DFT results

Task: estimate the DFT-r2SCAN result for a pair made of an O substitutional on Se and a H interstitial defect (O_Se–Hᵢ) in 2H-tungsten diselenide (P6₃/mmc) (2H polytype, at the measured lattice, charge +1, C3v symmetry, local vibrational mode: the highest of 4, mainly a stretch of O-H).
Answer: anharmonic fundamental frequency in the independent-mode approximation 3437 cm⁻¹, ν_anh(0→2) 6673 cm⁻¹, anharmonic fundamental wavenumber with deuterium substituted for hydrogen 2541 cm⁻¹, anharmonic isotopic frequency ratio ν_H/ν_D 1.352 and relative anharmonic correction to the harmonic frequency -5.2 %